First-principles data

We ran r2SCAN on the Ba(3d) photoemission peak of In2Ba4Te2S5 in P4/mbm, no. 127 (reference: barium, in space group 229) and found that its binding energy from the valence band top is 779.32 eV, its binding energy shift is -1.18 eV, its initial state part of the shift is -2.54 eV and its screening part of the shift is 1.36 eV.
When the S 2p core level of 3R-NbS2 in R3m (reference: 2H-TaS2, in space group 194) is calculated with r2SCAN, the binding energy from the valence band top is 160.72 eV, the binding energy shift is -0.09 eV, the initial state part of the shift is -0.17 eV and the screening part of the shift is 0.08 eV.
We ran HSE06 on the Te(3d5/2) photoemission peak of Te4O9 in R-3, no. 148 and found that its binding energy from the valence band top is 570.91 eV.
We ran HSE06 on the Mo(3d5/2) photoemission peak of molybdenite (molybdenum disulphide) in P6_3/mmc, no. 194 and found that its binding energy from the valence band top is 227.57 eV.